## Sn2S3Se in Cm, sheet, 1 layer
PBE+D3(BJ) results
theoretical Eg: 1.08 eV